Computed values

clean rutile TiO₂(110) slab, ordered monolayer of the thiol C10H5F17S (R-SH → RS* + H*, R = 1H,1H,2H,2H-perfluorodecyl, H* on a surface anion), 1-molecule cell, 2.61 molecules/nm²; rev-vdW-DF2 (remark: not checked against measurements; sensitive to the slab's thickness); per-molecule reaction energy ΔEr (from the uncoated surface and gaseous reactant, ΔEr < 0 favorable): -1.49 eV; area-normalized reaction energy with respect to the uncoated substrate and the vapor (negative values favorable): -3.9 eV/nm²
uncoated NiAl(110) substrate, ordered monolayer of the phosphonic acid C11H23O3P (R-PO(OH)2 → RPO3H* + ½ H2, R = undec-10-enyl), 1-molecule cell, 4.33 molecules/nm²; optB88-vdW on rev-vdW-DF2 geometries (remark: not checked against measurements); per-molecule reaction energy ΔEr (from the uncoated surface and gaseous reactant, ΔEr < 0 favorable): -3.69 eV
uncoated ZrN(100) substrate, ordered monolayer of the phosphonic acid C6H7O3P (R-PO(OH)2 → RPO3H* + ½ H2, R = phenyl), 2-molecule cell, 3.82 molecules/nm²; BEEF-vdW on rev-vdW-DF2 geometries (remark: not checked against measurements); per-molecule reaction energy ΔEr (from the uncoated surface and gaseous reactant, ΔEr < 0 favorable): -3.78 eV; work function of the bare surface: 2.70 eV
clean rutile SnO₂(110) slab, ordered monolayer of the phosphonic acid C10H6F17O3P (R-PO(OH)2 → RPO3H* + H*, R = 1H,1H,2H,2H-perfluorodecyl, H* on a surface anion), 2-molecule cell, 3.11 molecules/nm²; rev-vdW-DF2 (remark: not checked against measurements; sensitive to the slab's thickness; a proton has passed between the heads, so the equation gives their average form); per-molecule reaction energy ΔEr (from the uncoated surface and gaseous reactant, ΔEr < 0 favorable): -3.78 eV; area-normalized reaction energy with respect to the uncoated substrate and the vapor (negative values favorable): -11.8 eV/nm²
bare hexagonal La₂O₃(0001), ordered monolayer of the carboxylic acid C9H18O2 (R-COOH → RCOO* + H*, R = octyl, H* on a surface anion), 2-molecule cell, 3.74 molecules/nm²; optB88-vdW on rev-vdW-DF2 geometries (remark: not checked against measurements; includes a rearrangement of the surface); per-molecule reaction energy ΔEr (from the uncoated surface and gaseous reactant, ΔEr < 0 favorable): -2.89 eV
uncoated GaN(101̄0) substrate, ordered monolayer of the thiol C6H5F9S (R-SH → RS* + H*, R = 1H,1H,2H,2H-perfluorohexyl, H* on a surface anion), 1-molecule cell, 3.04 molecules/nm²; r2SCAN+rVV10 on rev-vdW-DF2 geometries (remark: not checked against measurements); per-molecule reaction energy ΔEr (from the uncoated surface and gaseous reactant, ΔEr < 0 favorable): -3.41 eV
bare tetragonal SrTiO3(001), SrO-ended, ordered monolayer of the alcohol C4H10O (R-OH → RO* + H*, R = butyl, H* on a surface anion), 3-molecule cell, 4.95 molecules/nm²; optB88-vdW on rev-vdW-DF2 geometries (remark: not checked against measurements); per-molecule reaction energy ΔEr (from the uncoated surface and gaseous reactant, ΔEr < 0 favorable): -1.66 eV
bare Ag(111), ordered monolayer of the carboxylic acid C11H5F17O2 (R-COOH → RCOO* + ½ H2, R = 1H,1H,2H,2H-perfluorodecyl), 2.78 molecules per nm², 1 per cell; r2SCAN+rVV10 on rev-vdW-DF2 geometries (remark: not checked against measurements); per-molecule reaction energy ΔEr (from the uncoated surface and gaseous reactant, ΔEr < 0 favorable): -1.27 eV; work function of the bare surface: 4.53 eV
(100) face of bare copper, ordered monolayer of the thiol C7H8S (R-SH → RS* + ½ H2, R = benzyl), 2-molecule cell, 4.51 molecules/nm²; optB88-vdW on rev-vdW-DF2 geometries (remark: not checked against measurements; without the metal adatoms that real thiolates bind); per-molecule reaction energy ΔEr (from the uncoated surface and gaseous reactant, ΔEr < 0 favorable): -1.93 eV
pristine m-ZrO₂(001), ordered monolayer of the alcohol C4H10O (R-OH → RO* + H*, R = butyl, H* on a surface anion), 1-molecule cell, 3.73 molecules/nm²; rev-vdW-DF2 (remark: not checked against measurements; the surface may rebuild to a lower form); per-molecule reaction energy ΔEr (from the uncoated surface and gaseous reactant, ΔEr < 0 favorable): -2.21 eV; area-normalized reaction energy with respect to the uncoated substrate and the vapor (negative values favorable): -8.2 eV/nm²
hydroxylated (0001) surface of α-quartz SiO₂ (geminal silanols, 9.7 OH/nm²), ordered monolayer of the aminosilane C10H16F9NSi (O-H* + R-SiMe2(NMe2) → O-SiMe2R* + HNMe2, R = 1H,1H,2H,2H-perfluorohexyl), 2-molecule cell, 2.44 molecules/nm²; BEEF-vdW on rev-vdW-DF2 geometries (remark: not checked against measurements); per-molecule reaction energy ΔEr (from the uncoated surface and gaseous reactant, ΔEr < 0 favorable): -0.88 eV
adsorbate-free wurtzite-structure ZnO(101̄0), ordered monolayer of the alcohol C4H10O (R-OH → RO* + H*, R = butyl, H* on a surface anion), 3-molecule cell, 4.47 molecules/nm²; optB88-vdW on rev-vdW-DF2 geometries (remark: not checked against measurements; protons moved, so the layer isn't quite the equation's product); per-molecule reaction energy ΔEr (from the uncoated surface and gaseous reactant, ΔEr < 0 favorable): -1.81 eV
bare Rh(111), ordered monolayer of C6H6O (R-OH → RO* + ½ H2, R = phenyl), 3.22 molecules per nm², 1 per cell; optB88-vdW on rev-vdW-DF2 geometries (remark: not checked against measurements); per-molecule reaction energy ΔEr (from the uncoated surface and gaseous reactant, ΔEr < 0 favorable): -0.92 eV
(111) face of bare nickel, ordered monolayer of the carboxylic acid C12H24O3 (R-COOH → RCOO* + ½ H2, R = 11-hydroxyundecyl), 1-molecule cell, 3.85 molecules/nm²; r2SCAN+rVV10 on rev-vdW-DF2 geometries (remark: not checked against measurements); per-molecule reaction energy ΔEr (from the uncoated surface and gaseous reactant, ΔEr < 0 favorable): -2.15 eV; work function of the bare surface: 5.00 eV
uncoated TiN(100) substrate, ordered monolayer of the alcohol C8H18O (R-OH → RO* + ½ H2, R = octyl), 2-molecule cell, 4.48 molecules/nm²; r2SCAN+rVV10 on rev-vdW-DF2 geometries (remark: not checked against measurements); per-molecule reaction energy ΔEr (from the uncoated surface and gaseous reactant, ΔEr < 0 favorable): -2.07 eV; work function of the bare surface: 2.79 eV
(0001) face of bare ruthenium, ordered monolayer of C6H6O (R-OH → RO* + ½ H2, R = phenyl), 1-molecule cell, 3.17 molecules/nm²; r2SCAN+rVV10 on rev-vdW-DF2 geometries (remark: not checked against measurements; a ring has leant over, and binds through its carbons); per-molecule reaction energy ΔEr (from the uncoated surface and gaseous reactant, ΔEr < 0 favorable): -1.46 eV
(111) face of bare iridium, ordered monolayer of the carboxylic acid C13H10O2 (R-COOH → RCOO* + ½ H2, R = biphenyl-4-yl), 2-molecule cell, 5.24 molecules/nm²; r2SCAN+rVV10 on rev-vdW-DF2 geometries (remark: not checked against measurements; a thicker slab probably binds a little more strongly); per-molecule reaction energy ΔEr (from the uncoated surface and gaseous reactant, ΔEr < 0 favorable): -1.60 eV
(110) face of bare tungsten, ordered monolayer of the carboxylic acid C7H6O2 (R-COOH → RCOO* + ½ H2, R = phenyl), 2-molecule cell, 4.04 molecules/nm²; r2SCAN+rVV10 on rev-vdW-DF2 geometries (remark: not checked against measurements; a carboxylate has bent over, and binds through its carbon too; a ring has leant over, and binds through its carbons); per-molecule reaction energy ΔEr (from the uncoated surface and gaseous reactant, ΔEr < 0 favorable): -2.75 eV
bare monoclinic HfO2(-111), ordered monolayer of the carboxylic acid C7HF5O2 (R-COOH → RCOO* + H*, R = pentafluorophenyl, H* on a surface anion), 3.44 molecules per nm², 3 per cell; rev-vdW-DF2 (remark: not checked against measurements); per-molecule reaction energy ΔEr (from the uncoated surface and gaseous reactant, ΔEr < 0 favorable): -2.79 eV; area-normalized reaction energy with respect to the uncoated substrate and the vapor (negative values favorable): -9.6 eV/nm²
bare Ti(0001), ordered monolayer of the phosphonic acid C4H11O3P (R-PO(OH)2 → RPO3H* + ½ H2, R = butyl), 3.85 molecules per nm², 2 per cell; rev-vdW-DF2 (remark: not checked against measurements; r2SCAN+rVV10's magnetism here may be an artefact; without spin, though the layer may be magnetic); per-molecule reaction energy ΔEr (from the uncoated surface and gaseous reactant, ΔEr < 0 favorable): -4.07 eV; area-normalized reaction energy with respect to the uncoated substrate and the vapor (negative values favorable): -15.7 eV/nm²
(110) face of bare tantalum, ordered monolayer of the sulfonic acid C8H18O3S (R-SO3H → RSO3* + ½ H2, R = octyl), 2-molecule cell, 5.21 molecules/nm²; r2SCAN+rVV10 on rev-vdW-DF2 geometries (remark: not checked against measurements); per-molecule reaction energy ΔEr (from the uncoated surface and gaseous reactant, ΔEr < 0 favorable): -3.23 eV; work function of the bare surface: 5.00 eV
bare Pt(111), ordered monolayer of the thiol C6H5F9S (R-SH → RS* + ½ H2, R = 1H,1H,2H,2H-perfluorohexyl), 3 molecules per nm², 1 per cell; rev-vdW-DF2 (remark: not checked against measurements); per-molecule reaction energy ΔEr (from the uncoated surface and gaseous reactant, ΔEr < 0 favorable): -2.02 eV; area-normalized reaction energy with respect to the uncoated substrate and the vapor (negative values favorable): -6.0 eV/nm²; work function of the bare surface: 5.98 eV
(111) face of bare palladium, ordered monolayer of the phosphonic acid C18H39O3P (R-PO(OH)2 → RPO3H* + ½ H2, R = octadecyl), 2-molecule cell, 4.36 molecules/nm²; r2SCAN+rVV10 on rev-vdW-DF2 geometries (remark: not checked against measurements; r2SCAN+rVV10's magnetism here may be an artefact; without spin, though the layer may be magnetic); per-molecule reaction energy ΔEr (from the uncoated surface and gaseous reactant, ΔEr < 0 favorable): -2.69 eV
uncoated RuAl(110) substrate, ordered monolayer of the sulfonic acid C6H6O3S (R-SO3H → RSO3* + ½ H2, R = phenyl), 2-molecule cell, 3.99 molecules/nm²; BEEF-vdW on rev-vdW-DF2 geometries (remark: not checked against measurements; r2SCAN+rVV10's magnetism here may be an artefact); per-molecule reaction energy ΔEr (from the uncoated surface and gaseous reactant, ΔEr < 0 favorable): -1.59 eV; work function of the bare surface: 4.91 eV